compound  space group  system  theory  result
Na3LuSb2F12  P3  -  an optimally tuned hybrid (PBE-based)  short-range HFX fraction αSR (tuned) 42.2 %; quadratic spread of the Wannier function used to tune the functional 5.62 Å²
CsCu4As2  R-3m  -  r2SCAN  average volume per atom 19 Å³/atom
NiHf2S4  Cm  temperature: 600  scattering in proportion to the density of states in r²SCAN with spin-orbit coupling  undoped Seebeck coefficient at 600 K (scattering rate proportional to the DOS) 182 μV K⁻¹
CaAu2O4  I41/a  -  HSE06  calculated Eg (direct) 3.45 eV; density ρ 9.07 g/cm³; E_hull (compound itself excluded from the hull) -156 meV/atom